Calculated properties

- SnSO (P21212): LDA (remark: without LO-TO splitting) highest-frequency Γ mode without LO–TO splitting 547 1/cm
- Cu2InBS4 (I-4): r2SCAN-L formation energy per atom -0.50 eV/atom
- In₃CuCl₄ (#121): mBEEF electron effective mass 0.85 m₀
- Sr₂SBr₂ (#166): r2SCAN+rVV10 mean atomic volume 32.5 Å^3/atom
- CoCuAg₈ (#65), at the lattice parameters of CoCuPt₈: r2SCAN+rVV10 (remark: doubtful) density of electronic states g(E) within roughly 0.2 eV on either side of the Fermi level 0.251 states/eV per atom
- Zn₂SeCl₂ (#164): LDA incompressibility 39 GPa
- MoPt₃ (#194): r2SCAN-L (remark: doubtful: it includes the strain energy of another functional's geometry) formation energy per atom -0.21 eV/atom
- Zr4P2Se3S (Pm), -1.5% uniaxial strain along [100]: HSE06+D3(BJ) (remark: doubtful) density of electronic states g(E) within roughly 0.2 eV on either side of the Fermi level 0.261 states/eV per atom